DFT results

HSE06 hybrid DFT run on interstitial O near the a-HfO2/a-InGaZn4O7 interface, a-HfO2 side, 1.9 Å from interface 1, nearest neighbors 2 Hf and 1 O (q = +2), 4 Hf (q = -2) (remark: one site in one model; this method missed its lab check) finished: Franck–Condon (vertical) transition level from charge +1 to 0, above E_v of a-InGaZn4O7 = 2.87 eV, relaxation energy after the vertical transition from charge +1 to 0 = 1.72 eV, ΔQ between the relaxed geometries of charge states +1 and 0 = 5.9 amu^½ Å